Computed values

formula	symmetry	theory	result
Ba4InSbO8	Cmmm	DFT (r2SCAN)	mean Bader charge (Ba) 1.55 e; mean Bader charge (In) 1.93 e; mean Bader charge (Sb) 3.00 e; mean Bader charge (O) -1.39 e
PtZn$_{2}$In	No. 194	DFT (r2SCAN)	mean Bader charge (Pt) -1.34 e; mean Bader charge (Zn) 0.36 e; mean Bader charge (In) 0.62 e
RbCaBi	P4/nmm	r2SCAN+rVV10	mean Bader charge (Rb) 0.73 e; mean Bader charge (Ca) 1.35 e; mean Bader charge (Bi) -2.07 e
Ca$_{2}$LaZn$_{2}$Si$_{2}$	No. 166	r2SCAN+rVV10	mean Bader charge (Ca) 0.93 e; mean Bader charge (La) 1.45 e; mean Bader charge (Zn) -0.49 e; mean Bader charge (Si) -1.16 e
HoAl$_{3}$	No. 166	DFT (r2SCAN)	mean Bader charge (Ho) 1.21 e; mean Bader charge (Al) -0.40 e
LaCuSnS$_{3}$	No. 62	DFT (r2SCAN)	mean Bader charge (La) 1.90 e; mean Bader charge (Cu) 0.48 e; mean Bader charge (Sn) 1.10 e; mean Bader charge (S) -1.16 e
GdOF	P4/nmm	DFT (r2SCAN)	mean Bader charge (Gd) 2.21 e; mean Bader charge (O) -1.37 e; mean Bader charge (F) -0.84 e
Y3Zn2Al	P-3m1	DFT (r2SCAN)	mean Bader charge (Y) 1.44 e; mean Bader charge (Zn) -1.35 e; mean Bader charge (Al) -1.63 e
YRhAg	No. 194	DFT (r2SCAN)	mean Bader charge (Y) 1.67 e; mean Bader charge (Rh) -1.25 e; mean Bader charge (Ag) -0.41 e
K$_{3}$ThU$_{2}$O$_{9}$	No. 156	r2SCAN+U	mean Bader charge (K) 0.86 e; mean Bader charge (Th) 2.75 e; mean Bader charge (U) 2.93 e; mean Bader charge (O) -1.24 e
Pb$_{2}$Al$_{2}$Si$_{2}$O$_{9}$	No. 60	DFT (r2SCAN)	mean Bader charge (Pb) 1.42 e; mean Bader charge (Al) 2.60 e; mean Bader charge (Si) 3.31 e; mean Bader charge (O) -1.63 e
Ag$_{4}$Zn$_{2}$In	No. 1	DFT (r2SCAN)	mean Bader charge (Ag) -0.18 e; mean Bader charge (Zn) 0.19 e; mean Bader charge (In) 0.34 e